Calculated properties

[B3LYP-D4/C-PCM] second intermediate in the aqueous cleavage of the Si-Si bond of SiH2(OH)-Si(SiH3)(GeH3)2 (a cluster model of SiGe) by HF2⁻, 3 further explicit waters, etchant at 1 mol/L, associative path; at this point: with the bond broken and a new group on the center: distance between the central Si and the leaving Si = 4.783 angstrom, d(Si–F) of the new bond = 1.631 angstrom, new bond–leaving group bond angle = 143 °
[B3LYP-D4/C-PCM] intermediate in the aqueous oxidation of the Si-Si bond of Si(SiH3)F2-SiH3 (a cluster model of silicon) by H2O2 with HF, 3 further explicit waters, etchant at 1 mol/L, its parts already together, multistep oxidation; at this point: adduct: distance between the central Si and the leaving Si = 2.363 angstrom, d(Si–O) of the new bond = 1.888 angstrom, new bond–leaving group bond angle = 87 °
[B3LYP-D4/C-PCM] the third transition state in the aqueous cleavage of the Si-Si bond of Si(SiH3)(OH)2-SiH3 (a cluster model of silicon) by water (helped by ethylenediamine), 3 further explicit waters, etchant at 1 mol/L, associative path; at this point: H transfer: distance between the central Si and the leaving Si = 4.128 angstrom, unsigned wavenumber of the imaginary mode = 554 cm⁻¹
[B3LYP-D4/C-PCM] the first transition state in the aqueous cleavage of the Si-Si bond of SiH2(OH)-SiH2OH (a cluster model of silicon) by water, 3 further explicit waters, in pure water, associative path; at this point: Si-O forms and 2 H transfers: distance between the central Si and the leaving Si = 2.352 angstrom, unsigned wavenumber of the imaginary mode = 711 cm⁻¹, length of the forming Si–O bond = 1.852 angstrom, angle θ between the incipient bond and the bond to the leaving group (LG) = 96 °
[B3LYP-D4/C-PCM] the intermediate in the aqueous cleavage of the Si-Si bond of SiH(SiH3)2-SiH3 (a cluster model of silicon) by HF2⁻ with NH4⁺, 3 further explicit waters, etchant at 1 mol/L, its parts already together, associative path; at this point: adduct: distance between the central Si and the leaving Si = 2.464 angstrom, d(Si–F) of the new bond = 1.948 angstrom, new bond–leaving group bond angle = 175 °
[B3LYP-D4/C-PCM] second transition state in the aqueous cleavage of the Si-Si bond of Si(SiH3)(OH)2-SiH3 (a cluster model of silicon) by water, 3 further explicit waters, in pure water, direct path with no adduct; at this point: H transfer: distance between the central Si and the leaving Si = 4.047 angstrom, unsigned wavenumber of the imaginary mode = 854 cm⁻¹
[B3LYP-D4/C-PCM] first transition state in the aqueous cleavage of the Si-Si bond of Si(SiH3)(OH)2-SiH3 (a cluster model of silicon) by NH3, 3 further explicit waters, etchant at 1 mol/L, associative path; at this point: Si-N forms: distance between the central Si and the leaving Si = 2.348 angstrom, unsigned wavenumber of the imaginary mode = 56 cm⁻¹, length of the forming Si–N bond = 2.544 angstrom, angle θ between the incipient bond and the bond to the leaving group (LG) = 79 °
[B3LYP-D4/C-PCM] second transition state in the aqueous oxidation of the Si-Si bond of SiH2(OH)-Si(OH)3 (a cluster model of silicon) by H2O2, 3 further explicit waters, etchant at 1 mol/L, multistep oxidation; at this point: Si-O forms, Si-Si breaks, O-O breaks and H transfer: distance between the central Si and the leaving Si = 2.432 angstrom, unsigned wavenumber of the imaginary mode = 200 cm⁻¹
[B3LYP-D4/C-PCM] first transition state in the aqueous cleavage of the Si-Si bond of SiH(OSiH3)(SiH3)-SiH3 (a cluster model of silicon's native oxide) by water, 3 further explicit waters, in pure water, associative path; at this point: Si-O forms: distance between the central Si and the leaving Si = 2.377 angstrom, unsigned wavenumber of the imaginary mode = 86 cm⁻¹, length of the forming Si–O bond = 1.886 angstrom, angle θ between the incipient bond and the bond to the leaving group (LG) = 146 °
[B3LYP-D4/C-PCM] second intermediate in the aqueous oxidation of the Si-Si bond of Si(GeH3)(SiH3)(OH)-SiH3 (a cluster model of SiGe) by peracetic acid, 3 further explicit waters, etchant at 1 mol/L, multistep oxidation; at this point: adduct: distance between the central Si and the leaving Si = 2.366 angstrom
[B3LYP-D4/C-PCM] intermediate in the aqueous cleavage of the Si-Si bond of Si(OH)3-SiH3 (a cluster model of silicon) by HF2⁻, 1 further explicit water, etchant at 1 mol/L, associative path; at this point: adduct: distance between the central Si and the leaving Si = 2.352 angstrom, d(Si–F) of the new bond = 1.767 angstrom, new bond–leaving group bond angle = 87 °
[B3LYP-D4/C-PCM] the intermediate in the aqueous oxidation of the Si-Si bond of Si(OH)F2-SiH3 (a cluster model of silicon) by HO2⁻, 3 further explicit waters, etchant at 1 mol/L, multistep oxidation; at this point: adduct: distance between the central Si and the leaving Si = 2.365 angstrom
[B3LYP-D4/C-PCM] second transition state in the aqueous oxidation of the Si-Si bond of SiH2(OH)-SiH2CH3 (a cluster model of carbon-doped silicon) by HO2⁻, 3 further explicit waters, etchant at 1 mol/L, multistep oxidation; at this point: Si-O forms, Si-Si breaks, O-O breaks and H transfer: distance between the central Si and the leaving Si = 2.446 angstrom, unsigned wavenumber of the imaginary mode = 438 cm⁻¹
[B3LYP-D4/C-PCM] SiH(SiH₃)F-SiH₃ dissolved in water, reactant, before attack at the bond written as a dash: distance between the central Si and the leaving Si = 2.352 angstrom
[B3LYP-D4/C-PCM] second transition state in the aqueous oxidation of the Si-Si bond of Si(SiH3)(SnH3)(OH)-SiH3 (a cluster model of SiGeSn) by peracetic acid, 3 further explicit waters, etchant at 1 mol/L, multistep oxidation; at this point: Si-O forms, Si-Si breaks, O-O breaks and 2 H transfers: distance between the central Si and the leaving Si = 2.397 angstrom, unsigned wavenumber of the imaginary mode = 454 cm⁻¹
[B3LYP-D4/C-PCM] second transition state in the aqueous cleavage of the Si-Si bond of Si(OH)3-SiH3 (a cluster model of silicon) by HF2⁻, 2 further explicit waters, etchant at 1 mol/L, associative path; at this point: Si-Si breaks and H transfer: distance between the central Si and the leaving Si = 3.487 angstrom, unsigned wavenumber of the imaginary mode = 72 cm⁻¹